{"compound": "As2GaIn", "space_group": "#156", "system": "(11-20)-oriented surface, thickness t = 8.3 Å", "method": "PBEsol", "ionization potential [eV]": 5.16}